KTaO3 (#221), cubic perovskite structure, stretched along [110] with the remaining stresses relaxed to zero; r2SCAN meta-GGA (remark: run without spin, though a magnetic state lies lower at the highest stress; past the first instability in r2SCAN); length of the most stretched K–O bond at 1% tensile strain 2.850 Å; length of the most stretched K–O bond at 2.5% tensile strain 2.892 Å; length of the most stretched K–O bond at 5% tensile strain 2.963 Å; length of the most stretched K–O bond at 7.5% tensile strain 3.033 Å; length of the most stretched K–O bond at 10% tensile strain 3.104 Å; length of the most stretched K–O bond at 12.5% tensile strain 3.174 Å